First-principles data

P63/mmc WS2(0001) on R3m MoS2(0001) was studied in r2SCAN+rVV10 with HSE06 band edges, where its valence band discontinuity ΔE_v (positive if higher in the film) equals 0.233 eV and its conduction band discontinuity ΔE_c (positive if higher in the film) equals 0.326 eV.
Within r2SCAN+rVV10 with HSE06 band edges, Cc Cu2GeS3(010) on Cc Cu2SiS3(010), fit 2 is found to have a valence band discontinuity ΔE_v (positive if higher in the film) of 0.220 eV and a conduction band discontinuity ΔE_c (positive if higher in the film) of -1.06 eV.
a trigonal MgI2(0001)/α-Zn2SiO4(11-20) junction was studied in r2SCAN+rVV10 with HSE06 band edges, where its valence band discontinuity ΔE_v (positive if higher in the film) equals 1.90 eV and its conduction band discontinuity ΔE_c (positive if higher in the film) equals 1.19 eV.
a cubic PbS(110)/orthorhombic RbO(001) junction was studied in r2SCAN+rVV10 with HSE06 band edges, where its valence band discontinuity ΔE_v (positive if higher in the film) equals -0.0645 eV and its conduction band discontinuity ΔE_c (positive if higher in the film) equals -3.12 eV.
Within r2SCAN+rVV10 with HSE06 band edges, Cmce BaSiN2(010) on Pnma GdScO3(100) (remark: 4f levels left out) is found to have a valence band discontinuity ΔE_v (positive if higher in the film) of 2.96 eV and a conduction band discontinuity ΔE_c (positive if higher in the film) of 0.813 eV.
Within r2SCAN+rVV10 with HSE06 band edges, Fm-3m BaF2(111) on R3m KBrO3(11-20) is found to have a valence band discontinuity ΔE_v (positive if higher in the film) of -2.10 eV and a conduction band discontinuity ΔE_c (positive if higher in the film) of 1.95 eV.
Fm-3m Na2O(111) on R-3m Ba2NF(0001) was studied in r2SCAN+rVV10 with HSE06 band edges, where its valence band discontinuity ΔE_v (positive if higher in the film) equals -1.64 eV and its conduction band discontinuity ΔE_c (positive if higher in the film) equals 0.116 eV.
Within r2SCAN+rVV10 with HSE06 band edges, a rock-salt MgO(100)/cubic Cu3NbSe4(100) junction is found to have a valence band discontinuity ΔE_v (positive if higher in the film) of -1.24 eV and a conduction band discontinuity ΔE_c (positive if higher in the film) of 3.31 eV.